Simulation summary

## Tl2NbOCl5 (I4mm, no. 107)
r2SCAN+rVV10 results
mean Bader basin volume (Tl): 30.1 Å³
mean Bader basin volume (Nb): 10.6 Å³
mean Bader basin volume (O): 18.8 Å³
mean Bader basin volume (Cl): 27.6 Å³

## Th7Ir3 (P63mc, no. 186)
r2SCAN results
mean Bader basin volume (Th): 27.3 Å³
mean Bader basin volume (Ir): 28.7 Å³

## Sr3Pt4Ga4 (I-43m, no. 217)
r2SCAN results
mean Bader basin volume (Sr): 19.6 Å³
mean Bader basin volume (Pt): 27.1 Å³
mean Bader basin volume (Ga): 18.4 Å³

## PrMgGa (P-62m)
r2SCAN results
mean Bader basin volume (Pr): 24.5 Å³
mean Bader basin volume (Mg): 9.3 Å³
mean Bader basin volume (Ga): 40.3 Å³

## Hf2Cr3Mn (C2/m, no. 12)
r2SCAN results
mean Bader basin volume (Hf): 15.9 Å³
mean Bader basin volume (Cr): 15.8 Å³
mean Bader basin volume (Mn): 16.6 Å³

## TiPt3Al (C2/c, no. 15)
r2SCAN results
mean Bader basin volume (Ti): 8.8 Å³
mean Bader basin volume (Pt): 20.1 Å³
mean Bader basin volume (Al): 5.7 Å³

## ScZrSeS (R3m)
r2SCAN results
mean Bader basin volume (Sc): 10.9 Å³
mean Bader basin volume (Zr): 16.0 Å³
mean Bader basin volume (Se): 26.2 Å³
mean Bader basin volume (S): 22.8 Å³

## Sr2LaPt (P4/nmm, no. 129)
r2SCAN results
mean Bader basin volume (Sr): 51.4 Å³
mean Bader basin volume (La): 25.6 Å³
mean Bader basin volume (Pt): 37.7 Å³